First-principles data

SiH2Cl2 adsorbed on Si-terminated tetragonal WSi2(112) precovered with 9.6 CO per nm² (1.24 nm² cell) was studied in rev-vdW-DF2 (remark: the surface itself rearranges; the layer rearranges into a lower form than its reference; the layer has a lower arrangement that the search missed; the search may have missed a lower arrangement of the layer; may include a further rebuilding of the surface; the layer is metastable), where its largest Cl-Si bond length inside the adsorbate equals 2.07 Å and its Si–H bond length in the adsorbate equals 1.48 Å.
Within rev-vdW-DF2, SiHCl3 adsorbed on Ru/Si-terminated CsCl-type RuSi(110) precovered with 6.2 CO per nm² (lateral cell area: 0.97 nm²) is found to have a largest Cl-Si bond length inside the adsorbate of 2.05 Å and a Si–H bond length in the adsorbate of 1.48 Å.